Computed values

With optPBE-vdW, we obtain for ordered Sn$_{0.5}$Ge$_{0.5}$Se (Cm) a ΔH$_f$ of -0.26 eV atom⁻¹. With DFT-PBEsol, we obtain for LaSc2NO2 (P-3m1) a ΔH$_f$ of -2.73 eV atom⁻¹. Calculations on AuNiP (P4/nmm) with DFT-HSE06 (remark: doubtful: it includes the strain energy of another functional's geometry) yield a ΔH$_f$ of -0.04 eV atom⁻¹. With MS1, we obtain for RbK4AuBi2 (R-3m) a ΔH$_f$ of -0.43 eV atom⁻¹. With DFT-HSE06, we obtain for HfPt$_5$ (Cmmm) a ΔH$_f$ of -0.86 eV atom⁻¹. Calculations on ordered LaZn$_{0.5}$Hg$_{0.5}$HfAs$_3$ (Pm) with DFT-r2SCAN yield a ΔH$_f$ of -1.02 eV atom⁻¹. With DFT-r2SCAN, we obtain for CaHgBr2 (R-3m) a ΔH$_f$ of -1.74 eV atom⁻¹. With DFT-PBEsol, we obtain for Ta$_3$TiC$_2$Sn$_2$ (P3m1) a ΔH$_f$ of -0.55 eV atom⁻¹. With vdW-DF-cx, we obtain for SrLaAu$_2$Sb$_2$ (P$\bar{3}$m1) a ΔH$_f$ of -0.89 eV atom⁻¹. Calculations on VCr$_2$ (I4/mmm) with MS2 (remark: doubtful: it includes the strain energy of another functional's geometry) yield a ΔH$_f$ of 0.00 eV atom⁻¹. With AM05, we obtain for TaVGe2Si2 (C2/m) (remark: doubtful: it includes the strain energy of another functional's geometry) a ΔH$_f$ of -0.37 eV atom⁻¹. Calculations on FrBaF$_3$ (R3c) with LAK (remark: doubtful: it includes the strain energy of another functional's geometry) yield a ΔH$_f$ of -3.64 eV atom⁻¹.